Computed values

crystal, space group, method, E_form [eV per atom]
C9H9NO3S, P-1, r2SCAN+rVV10, -0.24
Pd8SnAs2, C2/m, r2SCAN, -0.40
HfTiNb3, Cmcm, r2SCAN, 0.10
TlLaGeS4, P21/m, r2SCAN+rVV10, -1.24
La3Ni2Ir7, R-3m, r2SCAN, -0.61
CsSr2IO6, R3, r2SCAN, -1.82
Y2TaMnSi2, P-4m2, r2SCAN, -0.61
YPd6O8, Fm-3m, r2SCAN, -1.14
Ba3Sr, P4/mmm, r2SCAN, -0.02
BaSr2GeO, P4/mmm, r2SCAN+rVV10, -1.56
CoNi3Si4, Pm, r2SCAN, -0.47
Pt2O3F2, P-1, r2SCAN, -0.84
Y4In5S13, Pbam, r2SCAN, -1.45
LaScMoO6, P312, r2SCAN, -3.10
V2B, Fddd, r2SCAN, -0.60
C13H19NO4, P2_1, r2SCAN+rVV10, -0.28
NaCuZrTe2S, C2/m, r2SCAN, -1.04
CePdGe, Pnma, r2SCAN, -0.99
Ba4Ag, Pm-3m, r2SCAN, -0.07
Sc2HfCo2, C2/c, r2SCAN, -0.14
Ce2Sc3Si4, Pnma, r2SCAN, -0.83
KCrZrS4, Pm, r2SCAN, -1.54
La2Pd15Au2, R-3m, r2SCAN, -0.38
RbNa2LiH4, Cmcm, r2SCAN, -0.31
Am6WO12, R-3, r2SCAN, -3.13
Sc2AgZn, Pmma, r2SCAN, -0.34
MnTaMoO6, P4_2nm, r2SCAN+U, -2.49
KEuI3, Cmcm, r2SCAN+rVV10, -1.80
PdAg2Zn9, P-1, r2SCAN, -0.13
Sr3Fe2MoO9, C2/m, r2SCAN+U, -2.52
YCrW2O8, P2/c, r2SCAN+U, -2.54
C7H6CuN5, P2_1, r2SCAN+rVV10, 0.07